[DFT-r2SCAN] Ni6Pt intermetallic in C2/m (remark: metallic, and in good metals electrons carry most of the heat): ratio of bulk to shear moduli (K/G) = 2.19, longitudinal sound velocity = 5.48 km/s, shear-wave speed cs = 2.92 km/s, vm = 3.26 km/s, Debye temp. = 432 K, κph,min = 1.2 W m-1 K-1
[r2SCAN+U] NiMn(PO4)2 in R3: ratio of bulk to shear moduli (K/G) = 1.88, longitudinal sound velocity = 7.85 km/s, shear-wave speed cs = 4.38 km/s, vm = 4.88 km/s, Debye temp. = 645 K, κph,min = 1.8 W m-1 K-1
[DFT-r2SCAN] Ti6V2Mo intermetallic in P-1 (remark: metallic, and in good metals electrons carry most of the heat): ratio of bulk to shear moduli (K/G) = 2.56, longitudinal sound velocity = 5.75 km/s, shear-wave speed cs = 2.92 km/s, vm = 3.27 km/s, Debye temp. = 383 K, κph,min = 1.0 W m-1 K-1
[DFT-r2SCAN] copper indium titanium sulfide (CuInTiS4) in Imma: ratio of bulk to shear moduli (K/G) = 2.36, longitudinal sound velocity = 5.56 km/s, shear-wave speed cs = 2.89 km/s, vm = 3.24 km/s, Debye temp. = 359 K, κph,min = 0.87 W m-1 K-1
[r2SCAN+rVV10] Ca6AsP2I3 in C2/m: ratio of bulk to shear moduli (K/G) = 1.53, longitudinal sound velocity = 4.44 km/s, shear-wave speed cs = 2.62 km/s, vm = 2.91 km/s, Debye temp. = 280 K, κph,min = 0.56 W m-1 K-1
[r2SCAN+rVV10] Cu(NH3)2Cl2 in Cmcm: ratio of bulk to shear moduli (K/G) = 2.05, longitudinal sound velocity = 4.14 km/s, shear-wave speed cs = 2.25 km/s, vm = 2.51 km/s, Debye temp. = 341 K, κph,min = 1.0 W m-1 K-1
[r2SCAN+U+rVV10] cesium chromium bromide (CsCrBr3) in C2/c: ratio of bulk to shear moduli (K/G) = 2.20, longitudinal sound velocity = 2.53 km/s, shear-wave speed cs = 1.34 km/s, vm = 1.50 km/s, Debye temp. = 141 K, κph,min = 0.29 W m-1 K-1
[r2SCAN+U] Y2Co(SO4)2(TeO3)2 in P-1: ratio of bulk to shear moduli (K/G) = 1.64, longitudinal sound velocity = 4.40 km/s, shear-wave speed cs = 2.55 km/s, vm = 2.83 km/s, Debye temp. = 353 K, κph,min = 0.93 W m-1 K-1
[DFT-r2SCAN] calcium iridium oxide (CaIr2O6) in Pnma: ratio of bulk to shear moduli (K/G) = 1.93, longitudinal sound velocity = 5.69 km/s, shear-wave speed cs = 3.15 km/s, vm = 3.51 km/s, Debye temp. = 461 K, κph,min = 1.3 W m-1 K-1
[DFT-r2SCAN] BaTe3O8 in C2/c: ratio of bulk to shear moduli (K/G) = 1.46, longitudinal sound velocity = 3.64 km/s, shear-wave speed cs = 2.18 km/s, vm = 2.41 km/s, Debye temp. = 286 K, κph,min = 0.70 W m-1 K-1
[DFT-r2SCAN] calcium manganese phosphide (CaMn6P4) in P-6m2 (remark: metallic, and in good metals electrons carry most of the heat): ratio of bulk to shear moduli (K/G) = 1.00, longitudinal sound velocity = 5.44 km/s, shear-wave speed cs = 3.56 km/s, vm = 3.90 km/s, Debye temp. = 475 K, κph,min = 1.2 W m-1 K-1
[DFT-r2SCAN] Ca3SbBO3 in P63/mmc: ratio of bulk to shear moduli (K/G) = 1.46, longitudinal sound velocity = 6.10 km/s, shear-wave speed cs = 3.65 km/s, vm = 4.04 km/s, Debye temp. = 457 K, κph,min = 1.1 W m-1 K-1